Calculated properties

gas-phase ion-pair formation e⁻ + Mo(NtBu)(OH) → Mo(NtBu)⁺ + OH⁻ + e⁻ | CCSD(T)//ωB97X-D3(BJ) (remark: not checked against measurements; some of this molecule's thresholds have a large triples correction) | thermochemical threshold Eth(0 K): 9.29 eV
gas-phase dissociative electron attachment e⁻ + TeCl(OtBu) → TeCl + OtBu⁻ | PBE0-D3(BJ)//ωB97X-D3(BJ) (remark: not checked against measurements) | thermochemical threshold Eth(0 K): 0.55 eV